Calculated properties

r2SCAN meta-GGA run on rhombohedral C₂K₂O₆Sr (R3̄m) finished: electronic permittivity = 2.41, lowest optical vibration = 71 cm⁻¹, highest vibration at Γ, with the longitudinal shift = 1548 cm⁻¹, polar coupling factor 1/ε∞ − 1/ε0 = 0.262
r2SCAN meta-GGA run on matlockite-type BaBrF (P4/nmm) finished: electronic permittivity = 3.06, lowest optical vibration = 75 cm⁻¹, top vibration frequency = 322 cm⁻¹